When TaMoC2 (P-6m2) (superlattice with 4/4 periodicity) is calculated with r2SCAN meta-GGA, the ρ_calc is 11.41 g/cm^3, the mean distance to the closest neighbouring atom is 2.216 Å, the lattice parameter a is 2.980 Å, the lattice parameter c is 22.77 Å, the average nearest-neighbor distance around Mo (CN = 6) is 2.211 Å and the average nearest-neighbor distance around Ta (CN = 6) is 2.256 Å. We ran r2SCAN meta-GGA on WV2Re2Al (Pm) (superlattice with 2/2 periodicity) and found that its ρ_calc is 12.81 g/cm^3, its mean distance to the closest neighbouring atom is 2.603 Å, its lattice parameter a is 4.977 Å, its unit-cell edge length b is 5.038 Å, its lattice parameter c is 7.083 Å and its lattice angle β of the conventional cell is 90.08 degrees.